Crystal & Space group & Case & Theory & Mean stress σ_m in hydrostatic tension at 0.8% mean normal strain [GPa] & Mean stress σ_m in hydrostatic tension at 2% mean normal strain [GPa] & Mean stress σ_m in hydrostatic tension at 4% mean normal strain [GPa] & Mean stress σ_m in hydrostatic tension at 6% mean normal strain [GPa] & Mean stress σ_m in hydrostatic tension at 8% mean normal strain [GPa] & Mean stress σ_m in hydrostatic tension at 10% mean normal strain [GPa] \\
\hline
AlAs & F-43m & in hydrostatic tension & RPBE & 1.43 & 3.30 & 5.75 & 7.50 & 8.70 & 9.47 \\